DFT results

We ran r2SCAN on CuP2 (P21/c) and found that its highest phonon frequency ω$_{max}$ is 497 1/cm, its phonon band center is 260 1/cm, its θ$_{D}$ (from mean phonon frequency) is 499 K, its max. phononic bandgap width is 95 1/cm, its ZPE is 48.4 meV atom⁻¹ and its c$_{V}$(298 K) is 0.512 J g⁻¹ K⁻¹.